{"formula": "Si: silicon with 2 B, 1 F and 1 H added, and 1 Si removed, in charge state −1, structure a519aa", "xc": "PBEsol", "energy relative to the starting structure [eV]": -0.19}